[HSE06] monoclinic Zn2Te3O8 (space group #15): calculated min. direct gap = 4.74 eV
[HSE06] triclinic La8Sr2GeSi5O26 (space group #1): calculated min. direct gap = 6.27 eV, calculated band gap with SOC = 6.27 eV